| compound | space group | case | theory | result |
|---|---|---|---|---|
| PbGe53 | F-43m | - | r2SCANh | calculated band gap 0.7 eV |
| orthorhombic VTaO4 | P2_12_12 | (101) surface plane | r2SCAN+rVV10 | surface energy 1.4 J/m² |